First-principles data

crystal; space group; case; functional; remark; result
β-trisilicon tetranitride; -; Hf(Si)-O(N), charge 0, spin 1/2, on the N site with 3 Si at a mean 1.73 Å, about Cs symmetry, nucleus: Si with 4 N at 1.73 to 1.74 Å, 4.64 Å from the atom with the most spin; HSE06; "this charge is never the stable one; the isotropic part lacks core polarization"; "²⁹Si Fermi contact term -43.3 MHz; anisotropic HF interaction constant b for ²⁹Si (defined by A∥ = a + 2b) -2.51 MHz"
rhombohedral lanthanum aluminum oxide; -; Va(O) defect, net spin 0 μB at charge +2 and 1 μB at charge +1; DD-r²SCAN; -; "(+1/+2) level relative to the valence band maximum 3.99 eV; (+1/+2) level's depth below the conduction band minimum 2.25 eV"
Si₃N₄/GaN (polar faces); -; "Si atom (bonded to 4 N at 1.68 to 1.96 Å; 2.4 Å from the defect's centre; 4.9 Å into the amorphous Si3N4 from the interface at the Ga face (0001) of GaN) at an N vacancy (charge +3; 3.7 Å into the amorphous Si3N4 from the interface at the Ga face (0001) of GaN) in a stack"; PBEsol ΔSCF on HSE06 geometries; "atoms' shifts narrowly missed their lab check; one small model of the interface; includes a wider rearrangement of the stack; a bond of the stack has broken; a lower structure may be missing; the frozen core made Si's shifts 12% too large in test molecules"; "Si 2p binding energy shift with respect to the same atom without the defect 1.24 eV; Si 2p initial-state shift referenced to the same atom without the defect 1.27 eV; Si 2p ΔBE, final-state part (with defect minus without, same atom) -0.03 eV"
α-cristobalite SiO₂(101) slab bearing 4.9 single silanols (≡Si-OH) per square nanometer of surface; -; "band of the bend of OH bonded to Si (mixed with the bend of OH bonded to Ge; the higher in wavenumber of 2 such; one mode per cell) at the reacting site before the step Ge-O-H* + HfCl4 → Ge-O-HfCl3* + HCl (earlier: GeCl4 binds at O-H and loses Cl as HCl, then H2O replaces the grafted group's Cl with OH, releasing HCl (three times)), 1.6 nm² cell"; rev-vdW-DF2; not checked against measurements; out-of-plane IR intensity per cell 15 km/mol
O interstitial near the interface of a-Al₂O₃ and the (-201) face of β-phase Ga₂O₃; -; 0.7 Å into the β-Ga2O3 from interface 1, bonded to 1 Al + 1 Ga + 1 O at charge +1, bonded to 3 Al at charge -2; HSE06; one site in one model; "total spin magnetization in charge state 0 0.00 μ_B; d(O–O), shortest bond of the O atom, q = 0 1.400 Å; IAO atomic charge of O for the defect in charge state 0 -0.41 e"
N-doped Pca2₁ ZrO₂ with N substituting on 3.12% of the anion sublattice and compensating O vacancies on 1.56% of O sites; -; (001) film at -2% biaxial strain, Zr32O61N2 cell, uniform polarization reversal through the tetragonal structure; PBEsol; "the same calculation in r2SCAN+rVV10 missed its lab check; real films switch at far lower fields"; "intrinsic coercive field from the maximum slope of the switching path, forward 8.5 MV/cm; ideal coercive field from the steepest point of the switching energy profile, backward 6.7 MV/cm"
non-crystalline In–Ga–Zn oxide with [In]:[Ga]:[Zn] = 1:3:2; -; "Ga atom (neighbours O at 1.91, 1.91, 1.99, 2.06 and 2.12 Å; H at 1.88 Å; nearest metal Zn at 2.86 Å; 1.88 Å from the defect) at interstitial H (charge -1; as H on metal; nearest metals In at 1.9 Å, Ga at 1.9 Å, Zn at 2.0 Å, Ga at 3.1 Å and Ga at 3.3 Å)"; r2SCAN; "such values missed their lab check; a learned potential made the glass; usually not the lowest form at this charge; the sign means little, as η is near 1"; "⁷¹Ga quadrupolar coupling constant C_Q 15.7 MHz; asymmetry parameter η of the electric field gradient tensor 0.98"
a-Ga-Zn-O (cation ratio Ga:Zn = 2:1); -; "Ga atom (neighbours O at 1.81, 1.86 and 1.86 Å; H at 1.69 Å; nearest metal Ga at 3.01 Å; 1.69 Å from the defect) at an O vacancy holding one H (charge +1; as H on metal; the missing O was bonded to 3 Ga; nearest metals Ga at 1.8 Å, Ga at 1.9 Å, Ga at 2.8 Å, Ga at 3.5 Å and Ga at 3.7 Å)"; r²SCAN ΔSCF; "not checked against measurements; a learned potential made the glass; includes a lasting rearrangement of the glass; without the cell's charged background, about 0.2 eV higher per unit of positive charge"; Ga 2p core-level shift (CLS) from the mean Ga binding energy in the pristine film 0.63 eV
the gas-phase ligand exchange RuH2(O)F2 + SiH4 → RuH3(O)F + SiH3F; -; -; CCSD(T)//ωB97X-D3(BJ); "not checked against measurements; a species has a lower, rearranged form; its basis overbinds saddles with such heavy atoms, so the barrier is probably too low"; Δ‡H at 298 K (singlet PES, referenced to separated reactants) 14.9 kJ mol⁻¹
HfZrO₄ (hafnium zirconate); Pc; C(O)-La(Hf), polar orthorhombic phase, Hf and Zr in alternate (001) planes, charge 0, spin 1/2, on the O site with 2 Hf and 2 Zr at a mean 2.19 Å, about C1 symmetry; r²SCAN on HSE06 geometries; this charge is never the stable one; "spin population summed over all C atoms 0.59 electrons; spin population summed over all Hf atoms 0.03 electrons; spin population summed over all La atoms 0.02 electrons; spin population summed over all O atoms 0.28 electrons; spin population summed over all Zr atoms 0.09 electrons"
product adduct in the gas-phase ligand-exchange reaction of MoH(O)₂Br with SiH₄ to give MoH₂(O)₂ and SiH₃Br; -; singlet; PBE0-D3(BJ)//ωB97X-D3(BJ); not checked against measurements; relative enthalpy at 298 K (vs. separated reactants) 26.4 kJ mol⁻¹
Si cluster model Si(OH)₃-SiH₂SiH₃ undergoing Si-Si oxidation by aqueous peroxyacetic acid; -; 3 further explicit waters, etchant at 1 mol/L, multistep oxidation; PBE0-D3(BJ)/SMD//B3LYP-D4; "this method missed its lab check; the change with temperature is unreliable"; log10 of the per-bond transition state theory rate in s⁻¹ at 80 °C in 1 M etchant 1.6